Calculated properties

1. CoH(PF$_{3}$)$_{4}$* → Co(PF$_{3}$)$_{4}$* + H* on the Si-terminated CoSi$_{2}$(111) surface: harmonic transition-state theory on r2SCAN+rVV10//rev-vdW-DF2 (remark: the same calculation in rev-vdW-DF2 missed its lab check on barriers) log10 k$_{f}$(200 °C) in s⁻¹ 4.2, log10 k$_{f}$(300 °C) in s⁻¹ 5.8, log10 k$_{f}$(400 °C) in s⁻¹ 6.9, log10 of the fraction of gas-phase collisions with the surface that lead to reaction at 300 °C -6.9
2. SiO$_{2}$ (amorphous, F coverage 4.1 nm⁻²), etch step (*O)SiF3 + HF(g) → *OH + SiF4(g) (HF breaking the last Si-O back bond; once the site has reacted with 1 HF), Si site with initial Si-F bond lengths of 1.56, 1.57 and 1.57 Å and Si-O of 1.61 Å, cleavage of the 1.61 Å bond, 1.45 nm² surface cell: r2SCAN+rVV10 (remark: one patch of a glass that a learned potential made; one site of one small amorphous model; the surface is metastable, as it has a lower form; charges from the smooth valence density) transition-state Bader charge q of the reacting oxygen atom -1.55 e, transition-state Bader charge q of the reacting silicon atom 3.29 e, transition-state Bader charge q of the reacting fluorine atom -0.78 e, transition-state Bader charge q of the reacting hydrogen atom 0.70 e
3. c-indium oxide, interstitial Cu atom (Cu$_{\mathrm{i}}$): DD-RSH-CAM Cu–O nearest-neighbour bond length for charge +3 1.98 Å, Cu–O nearest-neighbour bond length for charge +2 2.03 Å, Cu–O nearest-neighbour bond length for charge +1 1.91 Å
4. gas-phase DI process e⁻ + Ru(CO)$_{3}$(N$_{2}$) → 2e⁻ + Ru(CO)$_{3}$⁺ + N$_{2}$: r2SCAN-D4//ωB97X-D3(BJ) (remark: not checked against measurements) thermochemical reaction threshold ΔE(0 K) 8.69 eV
5. low-density a-InGaZnO$_{4}$ model with ρ = 5.53 g·cm⁻³, Zn atom (bonded to 5 O; 3.87 Å from the defect) at an O vacancy holding one H (charge -1; as H on metal; the missing O was bonded to 1 In, 1 Ga and 2 Zn; nearest metals Zn at 1.9 Å, Ga at 1.9 Å, In at 2.3 Å, Zn at 2.4 Å and Ga at 3.5 Å): r2SCAN (remark: not checked against measurements; a learned potential made the glass; it may ionize in a larger cell; metals trap two of the electrons, and in HSE06 such forms are almost never as stable as charge +1; without the cell's charged background, about 0.2 eV higher per unit of positive charge; with the core hole its sign may differ) Zn 1s BE shift (initial state only) vs. mean Zn BE of the defect-free film 0.10 eV, ΔE$_{B}$(Zn 1s, initial state) with respect to the same site in the defect-free cell -0.28 eV
6. O vacancy in amorphous In–Ga–Zn–O with a cation ratio In:Ga:Zn of 1:3:2, 168-atom supercell, sample 4: HSE06 + transition-state theory with r2SCAN prefactors (remark: a learned potential made the glass; not checked against measurements; corrected for the glass's own relaxation) log10 D (cm²/s) at 100 °C, E$_{F}$ at the CBM, with trapping in charge state 0 -25.0, log10 D (cm²/s) at 200 °C, E$_{F}$ at the CBM, with trapping in charge state 0 -19.8, log10 D (cm²/s) at 300 °C, E$_{F}$ at the CBM, with trapping in charge state 0 -16.5, log10 D (cm²/s) at 400 °C, E$_{F}$ at the CBM, with trapping in charge state 0 -14.1
7. aqueous conversion of [Ru(C6H5O3)(H2O)4]²⁺ (octahedral, doublet, ligand bound by 1 carbonyl O and 1 phenolic O) to [Ru(C6H6O3)(OH)(H2O)4]²⁺ (octahedral, doublet, ligand bound by 1 phenolic O, protonated at carbonyl O), balanced by liquid water; ligand, in any protonation state: maltolate: ωB97M-V/SMD//B3LYP-D4 with no outer waters (remark: not checked against measurements) ΔG° at 25 °C 31.9 kJ/mol
8. wurtzite GaN with As on 2.08% of the anion sites, stress-free, Ga48N47As cell, single domain: r2SCAN+rVV10 (remark: not checked against measurements) C11 355 GPa, C12 133 GPa, C13 95 GPa, C33 394 GPa, C44 94 GPa
9. Mo(110) surface with a 1/2 ML (2×1) oxygen overlayer in threefold sites, C atom (bonded to 3 H and N; one of 8 alike) of intact adsorbed Hf(NMe2)4, coverage = 0.89/nm2: r2SCAN+rVV10 (remark: partly dissociated, with a bond stretched by over 18%; at best metastable, as a reacted form is lower) shortest C-H bond distance 1.09 Å, length of the longest carbon–hydrogen bond 1.10 Å, bond distance R(C–N) 1.45 Å, height relative to the topmost heavy atom of the surface before adsorption 4.6 Å
10. gas-phase dissociative electron attachment e⁻ + MoCl3(NEtMe) → MoCl2(NEtMe) + Cl⁻: ωB97M-V//ωB97X-D3(BJ) (remark: not checked against measurements) thermochemical reaction threshold ΔE(0 K) -0.20 eV
11. RP Ca$_{4}$Zr$_{3}$O$_{10}$, P21/c, zero stress, ideal RP cell axes, a ≤ b: LDA (remark: the same calculation in r2SCAN+rVV10 missed its lab check; the Ruddlesden-Popper cell can't hold tilts that may lower it) soft-mode wavenumber along a 205 cm⁻¹, soft-mode frequency ω$_{s}$ in the b direction 205 cm⁻¹, soft-mode frequency along the c axis 89 cm⁻¹, proportion of the ionic dielectric response along a arising from the soft phonon 0.15, b-axis soft-mode contribution normalized to the b-axis ionic dielectric constant 0.15, soft-mode dielectric strength normalised to the sum over all polar phonons (E ∥ c) 0.14
12. interstitial O in amorphous In-Zn-O with an In/Zn atomic ratio of 1/2, at a site where it rests at charge 0 as a peroxide ion, with O bonded to Zn at 2.00 Å, Zn at 2.07 Å, In at 2.24 Å, and O bonded to In at 2.19 Å, In at 2.51 Å: DD-PBE0 (remark: a learned potential made the glass; not checked against measurements, and a related check on crystals missed; a single hole may be bound too weakly; one site in one model; a lower form of another sort isn't counted) (0/1-) thermodynamic transition level below the conduction band edge 0.31 eV, (1-/2-) thermodynamic transition level below the conduction band edge 1.79 eV, (0/1-) thermodynamic transition level above the valence band edge 2.51 eV, (1-/2-) thermodynamic transition level above the valence band edge 1.03 eV
13. MFM capacitor at 0 V (ferroelectric: Pca21 Hf$_{0.5}$Zr$_{0.5}$O$_{2}$ (111), both electrodes: Pt (111)), 6 cation layers, ordered cation arrangement, fcc platinum pseudomorphic to the film, single ferroelectric domain, abrupt junctions, P relative to centrosymmetric cubic fluorite: r2SCAN+rVV10 (remark: not checked against measurements; an electrode reconstructed) zero-field OOP polarization of the mid-film geometry (ref. cubic fluorite) 32.0 μC cm⁻², electric displacement D at the film center 32.1 μC cm⁻², out-of-plane strain ε$_{zz}$ in the middle of the film (vs. bulk at the same in-plane lattice constants) 0.0 %
14. aluminum in Fm-3m, [11-2] shear on (111) at fixed hydrostatic p = 4 GPa, other σ$_{ij}$ relaxed, σ and ε taken with respect to the unsheared state at p: RPBE (remark: past the first instability in r2SCAN) shear force per unit deformed area at 17.5% shear strain 3.68 GPa, shear force per unit deformed area at 19.3% shear strain 3.75 GPa, shear force per unit deformed area at 21% shear strain 3.69 GPa, shear force per unit deformed area at 22.8% shear strain 3.54 GPa, shear force per unit deformed area at 24.5% shear strain 3.31 GPa
15. H at the Σ13 (31-40) symmetric tilt grain boundary about [0001] in hcp Ru, solute coverage of one atom per 0.83 nm²: PBEsol (remark: only its sign in r2SCAN was checked against measurements) Δ(2γ_int) per solute atom in the Rice-Wang model, solute in the as-cleaved position (negative = embrittling) -0.56 eV
16. N vacancy near the SiO$_{2}$/Si$_{3}$N$_{4}$ interface, d = 3.1 Å from interface 1 into a-Si$_{3}$N$_{4}$, local coordination 3 × Si: HISS (remark: one site in one model; a metastable level in HSE06; a nearby site is lower; a lower state of another sort isn't counted; not converged with the cell's size; the same calculation in HSE06 missed its lab check) defect level (-2/-3) above E$_{V}$ of a-Si$_{3}$N$_{4}$ 3.36 eV
17. bare Cu(111), reaction RuO4 → RuO3* + O* at a full inhibitor layer of aniline (bound by aniline → C6H6N* + ½ H2; 5.4 per nm²), 1.48 nm² cell, gas at 10 Pa: transition-state theory on optB88-vdW//r2SCAN+rVV10 (remark: not checked against measurements; from a constrained structure, not a true saddle; the final products' energy is unknown; the top may be a constrained point on the way into the layer; with estimated vibrations) base-10 logarithm of the per-site net rate in s⁻¹ at 150 °C, assuming no competing reactions -38.2, base-10 logarithm of the per-site net rate in s⁻¹ at 250 °C, assuming no competing reactions -30.8, base-10 logarithm of the per-site net rate in s⁻¹ at 350 °C, assuming no competing reactions -25.8
18. polar orthorhombic (Pca21) HfO2 with Sc on 6.25% of the cation sites and W on 3.12% of the cation sites, stress-free, one quasi-random Hf29Sc2WO64 cell: r2SCAN+rVV10 CN_eff(O) 3.4, average length of bonds to O 2.120 Å
19. AlN:Sc (33.3 cat%), layered hexagonal structure with the layers fixed flat, Al$_{32}$Sc$_{16}$N$_{48}$ SQS supercell, one configuration, coherent with wurtzite (0001) at +3% biaxial strain: HSE06 on r2SCAN+rVV10 geometries (remark: not checked against measurements) valence band maximum relative to that of the wurtzite film, aligned at the anions 0.83 eV, CBM relative to the wurtzite film's CBM (anion-aligned) -0.32 eV
20. reaction Ni(iPr-amd)* → Ni* + iPr-amd* on Al/Ni-terminated NiAl(110), iPr-amd: N,N'-diisopropylacetamidinate: r2SCAN+rVV10//rev-vdW-DF2 (remark: the same calculation in rev-vdW-DF2 missed its lab check) reaction barrier measured from the adsorbed reactant 0.99 eV
21. pair of neutral Sc and Tc atoms in vacuum, for the lowest-energy unrestricted determinant found: scalar-relativistic r2SCAN ⟨S²⟩ value at R = 0.6 Å 0.00, ⟨S²⟩ value at R = 0.7 Å 0.00, ⟨S²⟩ value at R = 0.8 Å 0.00, ⟨S²⟩ value at R = 0.9 Å 0.00, ⟨S²⟩ value at R = 1 Å 0.00, ⟨S²⟩ value at R = 1.1 Å 0.00
22. clean rutile TiO$_{2}$(110) surface, reaction Ti(HCOO)3* + HCOOH(g) → Ti(HCOO)4* + H* (on O) at a top Ti atom (originally bonded to 5 O), periodic surface cell, 1.15 nm² in area: rev-vdW-DF2//r2SCAN+rVV10 (remark: not checked against measurements; a state may be metastable; sensitive to the slab's thickness) ΔE$_{rxn}$ for the ligand-uptake step -0.74 eV
23. gas-phase dissociative electron attachment e⁻ + MeC≡CMe → CH3CC + CH3⁻, parent molecule: 2-butyne: r2SCAN-D4//ωB97X-D3(BJ) (remark: not checked against measurements) thermochemical reaction threshold ΔE(0 K) 5.27 eV
24. removal of one bromine atom from an isolated MnBr(CO)5 molecule to leave Mn(CO)5: r2SCAN-D4//ωB97X-D3(BJ) (remark: not checked against measurements) BDE(0 K) 2.66 eV
25. amorphous Ga$_{2}$O$_{3}$ (a-Ga$_{2}$O$_{3}$), O atom (bonded to 3 Ga; 3.47 Å from the defect) at interstitial H (charge +1; as a hydroxyl; nearest metals Ga at 2.4 Å, Ga at 2.5 Å, Ga at 2.5 Å, Ga at 2.7 Å and Ga at 2.8 Å): r2SCAN (remark: not checked against measurements; a learned potential made the glass; without the cell's charged background, about 0.2 eV higher per unit of positive charge; with the core hole its sign may differ) O 1s BE shift (initial state only) vs. mean O BE of the defect-free film 0.16 eV, ΔE$_{B}$(O 1s, initial state) with respect to the same site in the defect-free cell -0.13 eV
26. theta-copper dialuminide in I4/mcm, W substitutional on Al (WAl): RPBE (remark: not checked against measurements) Ω$_{rel}$ -3.9 Å^3, slope of the defect formation energy versus biaxial strain in the (001) plane (tensile positive) 0 meV/%, strain derivative of the defect formation energy under uniaxial tension along [100] 0 meV/%
27. OH-terminated amorphous Ta$_{2}$O$_{5}$ (4.7 OH nm⁻²), trimethoxy(propyl)silane adsorbed, surface cell area 1.27 nm², p = 10 Pa: transition-state theory on rev-vdW-DF2//r2SCAN+rVV10 (remark: not checked against measurements; one patch of a glass that a learned potential made; the slab has a lower form) lg θ$_{eq}$ for molecular adsorption at 250 °C, with no reactions considered -5.6
28. diamond cubic silicon in Fd-3m, interstitial Fe atom adjacent to substitutional Ga (Fe$_{\mathrm{i}}$–Ga$_{\mathrm{Si}}$), charge +1, spin 2, about Cs symmetry, nucleus: Ga with 4 Si at 2.34 to 2.49 Å and 1 Fe at 2.43 Å, part of the defect, 2.43 Å from the atom with the most spin: HSE06 (remark: the isotropic part lacks core polarization) smallest-magnitude principal value of the ⁶⁹Ga hyperfine tensor -5.76 MHz, ⁶⁹Ga A-tensor eigenvalue of intermediate magnitude -13.7 MHz, largest-magnitude principal value of the ⁶⁹Ga hyperfine tensor -25.4 MHz
29. (100) surface of HfF$_{4}$, ligand transfer F* + SiCl(CH3)3 → Cl* + SiF(CH3)3, which hands Cl to a top Hf atom (originally bonded to 6 F), periodic surface cell, 1.52 nm² in area: HSE06-D3(BJ)//r2SCAN+rVV10 (remark: r2SCAN+rVV10 missed its lab check on barriers) E$_{a}$ from the adsorbed state 1.00 eV, energy of the transition state relative to the isolated reactants -0.07 eV, reverse reaction barrier with the products still adsorbed 0.98 eV, effective barrier including desorption, defined as the largest rise from any state to a later state 1.00 eV
30. the gas-phase dissociative electron attachment e⁻ + RuO3F2 → RuO3F⁻ + F: ωB97M-V//ωB97X-D3(BJ) (remark: not checked against measurements; unsure, as CCSD(T) disagrees; spin-contaminated) thermochemical reaction threshold ΔE(0 K) -2.07 eV
31. bare Ir(111) surface, MoO2Cl2 adsorbed, 1.02 nm² of surface per supercell: transition-state theory on optB88-vdW//r2SCAN+rVV10 (remark: not checked against measurements; the adsorbed molecule has a nearly broken bond) k$_{B}$ T² d ln k$_{des}$/dT for molecular desorption at 250 °C 1.67 eV, common logarithm of k$_{des}$ in s⁻¹ for the molecularly adsorbed species leaving intact at 150 °C -1.9, common logarithm of k$_{des}$ in s⁻¹ for the molecularly adsorbed species leaving intact at 250 °C 2.0, common logarithm of k$_{des}$ in s⁻¹ for the molecularly adsorbed species leaving intact at 350 °C 4.5, common logarithm of k$_{des}$ in s⁻¹ for the molecularly adsorbed species leaving intact at 450 °C 6.4
32. BaTiO3 in P4mm, tetragonal perovskite structure, in tension along [001], other stresses relaxed: r2SCAN (remark: in r2SCAN the structure is unstable, or nearly so, even before it's strained) tensile Cauchy stress σ at a strain of 9.4% 3.54 GPa, tensile Cauchy stress σ at a strain of 10% 3.57 GPa, tensile Cauchy stress σ at a strain of 10.6% 3.62 GPa, tensile Cauchy stress σ at a strain of 11.2% 3.65 GPa, tensile Cauchy stress σ at a strain of 11.9% 3.67 GPa